[r2SCAN ΔSCF on r2SCAN+rVV10 geometries] Si₀.₅Ge₀.₅(100)-(2×1):H with one H per dimer atom, C atom (in C3H7O2; bonded to 3 H and C) of reacted EtCOOH (turned into C3H7O2 (with H from the slab, on Si)), θ = 0.82 nm⁻² (remark: not checked against measurements; one random arrangement of the alloy; other products may be lower): core-level C 1s binding-energy shift (relative to C bonded to 3 H and C in gaseous EtCOOH) = -1.14 eV, initial-state part of the C 1s shift (relative to C bonded to 3 H and C in gaseous EtCOOH) = 0.18 eV, final-state (screening) part of the C 1s shift (relative to C bonded to 3 H and C in gaseous EtCOOH) = -1.32 eV
[hybrid DFT (HSE06)] C15 Au₂Bi, geometry optimized at the r²SCAN level: resistivity–mean free path product, constant-λ approximation = 21.9 ×10⁻¹⁶ Ω m²
[ωB97M-V//r2SCAN+rVV10] amorphous Si3N4 with 4.3 NH2 and 4.3 NH per nm², reaction [C5H7O2]* + Mo(MeCp)(CO)2(NO) → [C5H7O2]Mo(MeCp)(CO)(NO)* + CO (Mo(MeCp)(CO)2(NO) = dicarbonyl(methylcyclopentadienyl)(nitrosyl)molybdenum) at a full inhibitor layer of acetylacetone (enol) (bound by Hacac + NH2* → C5H7O2* + NH3; 3.4 per nm²), less one molecule per cell,, 1.16 nm² cell (remark: not checked against measurements; its edge-sharing tetrahedra may be unusually reactive; one patch of a glass that a learned potential made; the slab has a lower form): ΔE_rxn (separated reactants → adsorbed products) = -0.03 eV, reaction energy between isolated reactants and isolated products = 0.27 eV
[rev-vdW-DF2] S in place of one Al atom 1.1 Å below the Al-terminated Al3Ta(110) surface, S relaxes off the site: perpendicular height of sulfur measured from the outermost atoms of the clean surface = 0.07 Å, S displacement from the ideal lattice site = 1.12 Å, S–Al nearest-neighbour distance = 2.60 Å, S–Ta nearest-neighbour distance = 2.89 Å, net charge on sulfur (Bader partitioning) = -1.38 e, maximum host-atom displacement = 0.14 Å
[r2SCAN+rVV10] substitutional Cl on the S site in a freestanding puckered GeS monolayer (remark: the same atoms are lower as another defect; such values missed their lab check): (0/+1) charge transition level above the VBM = 0.96 eV, (0/+1) charge transition level below the CBM = 1.02 eV, (+1/0) transition level referenced to vacuum = -4.38 eV, (-1/0) charge transition level above the VBM = 1.32 eV, (-1/0) charge transition level below the CBM = 0.66 eV, (0/-1) transition level referenced to vacuum = -4.02 eV
[B2GP-PLYP-D3(BJ)//ωB97X-D3(BJ)] the gas-phase dissociation GeH2(CO) → GeH(CO) + H (remark: not checked against measurements): ΔE_diss(0 K) = 2.67 eV
[DFT (r2SCAN)] Al-terminated CsCl-type NiAl(111) roughened by 0.5 monolayer of its own atoms on random lattice sites, ensemble average over 2 supercells, each 128 Å² in surface area (remark: not checked against measurements): k∥-conserving fraction of electron reflection = 0.28, proportion of electrons scattered into another band on reflection = 0.14
[HSE06 on r2SCAN geometries] GaN (gallium nitride) (space group P6₃mc), In replacing Ga at a screw-type threading dislocation with a c-type Burgers vector, screw dislocation, b = [0001], line parallel to b, lowest-energy core configuration found, 1 defect per 10.4 Å of dislocation length (remark: the same calculation in r2SCAN missed its lab check in Si): dislocation binding energy for a Fermi level 1.36 eV above the valence band maximum, positive if attractive = 0.65 eV, dislocation binding energy for a Fermi level 3.07 eV above the valence band maximum, positive if attractive = 0.65 eV
[G₀W₀@r2SCAN + r2SCAN relaxation energies] 3C-gallium phosphide, Si interstitial (Siᵢ) (remark: a lower state may be missing; the guest may have taken a host atom's site; not converged with the cell's size; not checked against measurements): (0/+2) charge transition level above the VBM = 1.22 eV, (-1/0) charge transition level above the VBM = 1.72 eV
[r2SCAN+rVV10] perovskite-phase BaSnO₃, (110) film at 0% biaxial strain, space group Pm-3m, pseudocubic axes a ≤ b (remark: this method missed its lab check; r2SCAN+rVV10 missed a lab check of how strain shifts anatase's soft mode): soft-mode frequency along the a axis = 135 cm⁻¹, soft TO mode frequency for E ∥ b = 135 cm⁻¹, c-axis soft-mode frequency = 135 cm⁻¹, relative contribution of the soft mode to the lattice dielectric constant along a = 0.12, relative contribution of the soft mode to the lattice dielectric constant along b = 0.20, relative contribution of the soft mode to the lattice dielectric constant along c = 0.33
[r2SCAN+rVV10] amorphous SiBCN with 8 at.% H (Si₂₈B₂₄N₅₄C₈H₁₀ model), reaction B-C + HF → B-F + H-C of one molecule with one B-C bond, at one 1.55 Å bond picked for a low transition state, with the attacked B bonded to 2 N and 1 C, and the leaving C to 3 B and 1 Si at angles of 93°, 99° and 105° to the bond, in the product (remark: the glass is a bond-switching model): atoms-in-molecules (AIM) charge on the B undergoing attack = 2.34 e, net atomic charge of the leaving C from Bader analysis = -1.96 e, partial charge (Bader) on the molecule's F = -0.87 e, Bader charge of the transferred hydrogen = 0.02 e
[LAK + Landauer transport] fcc Al(111) / Al-terminated θ-CuAl2(110) junction, stack given from the bottom up, 3/1 in-plane cell matching, maximum strain 1%, parallel close-packed rows (remark: the same calculation in r2SCAN missed its lab check on sharp joins of pure metals; an idealized interface): resistance-area product = 0.685 fΩ m², electron reflection coefficient R (mean), bottom Al side incidence = 55.3 %, average electron reflection probability on incidence from the upper CuAl₂ = 29.5 %, specific Landauer conductance (per unit area) = 0.6192 ×10¹⁵ S/m²
[r2SCAN molecular dynamics] bare α-Al2O3(0001), recoil ejection of Al from the surface, kick 25° from the outward normal at a random open azimuth to the Al atom, which has 3 Al-O bonds to the surface and is outermost, 1.37 nm² cell at 0 K, one trajectory after a recoil of 18.42 eV: ΔPE at 5.58 fs = 1.94 eV, ΔPE at 10.81 fs = 5.19 eV, ΔPE at 16.75 fs = 7.98 eV, ΔPE at 23.59 fs = 10.05 eV, ΔPE at 31.2 fs = 11.64 eV, ΔPE at 41.18 fs = 12.96 eV
[rev-vdW-DF2//r2SCAN+rVV10] Zr(NMe2)4 adsorbed on hydroxylated hexagonal La2O3(0001), with 10.0 OH per nm², non-dissociative adsorption, θ = 0.83 nm⁻² (remark: not checked against measurements; one of several forms of this termination; the surface is metastable, as it has a lower form): E_ads (negative for stable adsorption) = -1.72 eV
[ωB97M-V//ωB97X-D3(BJ)] the gas-phase dissociation GeCl3(NH2)⁺ → GeCl3 + NH2⁺ (remark: not checked against measurements): dissociation energy (T = 0 K) = 4.72 eV
[a collision-limit estimate on ωB97M-V//PBE0-D3(BJ)] the gas-phase reaction Mo(CO)6 → Mo(CO)5 + CO (remark: not checked against measurements): log10 of the upper-bound first-order rate constant (s⁻¹) in the high-pressure limit at 200 °C = 1.7, log10 of the upper-bound first-order rate constant (s⁻¹) in the high-pressure limit at 300 °C = 4.6, log10 of the upper-bound first-order rate constant (s⁻¹) in the high-pressure limit at 400 °C = 6.7
[PBE0-D3(BJ)] gas-phase reaction Ti(NMe2)3(iPr-amd) → Ti(NMe2)3 + iPr-amd, iPr-amd: N,N'-diisopropylacetamidinato: minimum Ti-N distance to the leaving ligand in the reactant = 2.075 Å, max. Ti-N bond length, leaving ligand in reactant = 2.236 Å, total Wiberg-Mayer bond order to the leaving ligand = 0.87, sum of Bader atomic charges over the leaving ligand in the reactant = -0.63 e, ΔE_elec for dissociation into unrelaxed fragments = 468 kJ mol⁻¹
[HSE06 (partly with r2SCAN force constants) + T-matrix and Boltzmann transport] ZnInGaO4 (space group R3m), vacancy on O's site, ordered model, (1 Zn + 3 In)-coordinated O site, charge +2, no free-carrier scattering, averaged over directions (remark: the same calculation in r2SCAN missed its lab check on dopants that give free carriers; the defect's scattering is probably a little low; the real, disordered material conducts heat much less well; a lower structure may have been missed; this charge state may not be the stable one): critical defect density nc for a 10% loss of lattice thermal conductivity (LTC) at 300 K = 4.2e+19 cm^-3, critical defect density nc for a 50% loss of lattice thermal conductivity (LTC) at 300 K = 7.9e+20 cm^-3
[hybrid DFT (HSE06)] zircon (ZrSiO₄), Zr vacancy (V_{Zr}), charge -3, spin 1/2, about Cs symmetry, nucleus: Si with 4 O at 1.58 to 1.66 Å, 3.24 Å from the atom with the most spin (remark: this charge is never the stable one; the state is in doubt; the isotropic part lacks core polarization): isotropic HFCC of ²⁹Si = 0.65 MHz, A_dip(²⁹Si) (A∥ = A_iso + 2A_dip) = -0.35 MHz
[r2SCAN-D4//PBE0-D3(BJ)] gas-phase reaction As(nPr)3 → AsH(nPr)2 + propene (remark: not checked against measurements): heat of reaction at 298 K (ΔH, negative if exothermic) = 99.1 kJ mol⁻¹
[r2SCAN on r2SCAN+rVV10 geometries] Ir(111) surface with a 1/4 ML (2×2) oxygen overlayer in fcc hollow sites, C atom (bonded to 2 F, and to Ir of the surface) of intact adsorbed CF2, θ = 0.98 nm⁻² (remark: at best metastable, as a reacted form is lower): ground-state partial charge on C from Bader analysis = 1.29 e, final-state Bader charge of C, including the core-hole charge = 0.51 e, adsorbate Bader electron gain in the core-hole state (overstates charge transfer) = 1.17
[ωB97M-V//ωB97X-D3(BJ)] gas-phase dissociative electron attachment e⁻ + SiH3(nPr) → SiH3 + nPr⁻ (remark: not checked against measurements): 0 K thermochemical limit for the reaction = 3.71 eV
[optB88-vdW//rev-vdW-DF2] reaction Rh(Me-amd)(CO)2(g) + 4 H2O(g) → Rh(s) + 2 CO2(g) + 2 HCN(g) + 2 CO(g) + 15/2 H2(g), Me-amd: N,N'-dimethylacetamidinate (remark: this method missed its lab check, putting depositions too far uphill): electronic energy of reaction = 6.35 eV, ΔG_rxn (200 °C, each gas at 1 bar) = -0.35 eV, ΔG_rxn (300 °C, each gas at 1 bar) = -1.40 eV, ΔG_rxn (400 °C, each gas at 1 bar) = -2.47 eV
[LAK on r2SCAN geometries] amorphous In-Zn mixed oxide with a molar In-to-Zn ratio of 1:3, O atom (bonded to 1 In and 3 Zn; 2.93 Å from the defect) at an O vacancy (charge 0; the missing O was bonded to 1 In and 3 Zn; nearest metals Zn at 1.7 Å, In at 1.9 Å, Zn at 2.1 Å, Zn at 2.4 Å and Zn at 3.2 Å) (remark: such values missed their lab check; a learned potential made the glass; it may ionize in a larger cell): electric quadrupole coupling constant C_Q of the O-17 nucleus = 1.76 MHz